Calculated properties

Task: estimate the r2SCAN+U+rVV10 result for Mo2WCl12 [P-31m].
Answer: volume 25 Å³/atom

Q: What does r2SCAN+rVV10 give for Na2AgCeCl8 [P-1]?
A: The volume is 26 Å³/atom.

Task: estimate the r²SCAN result for Na3Ce2MnS6 [C2/m].
Answer: volume 23 Å³/atom

Task: estimate the r2SCAN+rVV10 result for PaLi2Cs2S4 [C2/m].
Answer: volume 26 Å³/atom

Q: What does r²SCAN give for Sr2EuCu2RuO8 [P4/mmm]?
A: The volume is 12 Å³/atom.

Task: estimate the r²SCAN result for Pt2NiY3 [P2_1/m].
Answer: volume 22 Å³/atom

Task: estimate the r²SCAN result for Rh4BaO8 [R-3m].
Answer: volume 15 Å³/atom

Q: What does r²SCAN give for NiNb2Si2 [C2/m]?
A: The volume is 14 Å³/atom.